Computed values

compound & system & functional & remark & energy of molecular adsorption, with negative values meaning bound [eV] \\
\hline
methylated amorphous SiO2 (a model of SiOCH), with 2.8 Si-CH3 and 1.4 OH per nm², carrying the product of O-H* + Ru(acac)2(CO)2 → O-Ru(acac)(CO)2* + Hacac & H2 adsorbed, 1.45 nm² supercell & ωB97M-V//r2SCAN+rVV10 & not checked against measurements; one patch of a glass that a learned potential made; the slab may have a lower form & -0.53 \\
chlorinated monoclinic HfO2(-111), with 2.3 terminal Cl and 6.9 bridging Cl per nm² & tricarbonyl(2,3-dimethylbutadiene)ruthenium adsorbed, 1.31 nm² cell & optB88-vdW//r2SCAN+rVV10 & not checked against measurements; includes the strain of a crowded layer & -0.75 \\
bare Ru(0001) surface & TiBr4 adsorbed on a full inhibitor layer of (dimethylamino)trimethylsilane (bound by SiMe3(NMe2) → SiC5H14N* + ½ H2; 1.9 per nm²), less one molecule per cell,, 1.57 nm² supercell & optB88-vdW//r2SCAN+rVV10 & not checked against measurements & -3.80 \\
bare TiN(100) & HfCl4 adsorbed on a full inhibitor layer of bis(dimethylamino)dimethylsilane (bound by SiMe2(NMe2)2 → SiC4H12N* + C2H6N*; 1.1 per nm²), less one molecule per cell,, 1.78 nm² cell & rev-vdW-DF2//r2SCAN+rVV10 & not checked against measurements & -3.28 \\
bare W(110) surface & HfCl4 adsorbed on a full inhibitor layer of butylsilane (bound by SiH3(nBu) → SiC4H11* + ½ H2; 4.7 per nm²), 1.48 nm² supercell & optB88-vdW//r2SCAN+rVV10 & not checked against measurements & -0.49 \\
bare Cu(111) surface & Co(CO)3(NO) adsorbed on a full inhibitor layer of butanethiol (bound by BuSH → C4H9S* + ½ H2; 6.1 per nm²), less one molecule per cell,, 1.48 nm² supercell & rev-vdW-DF2//r2SCAN+rVV10 & not checked against measurements & -0.41 \\
amorphous Al2O3 with 7.2 OH per 100 Å² of surface & bis(tert-butylimido)bis(dimethylamido)molybdenum adsorbed on a full inhibitor layer of acetic acid (bound by AcOH + OH* → C2H3O2* + H2O; 5.4 per nm²), 1.11 nm² supercell & rev-vdW-DF2//r2SCAN+rVV10 & not checked against measurements; crowded by its periodic images; one patch of a glass that a learned potential made; the reference layer relaxed to a lower form; the slab has a lower form & -0.73 \\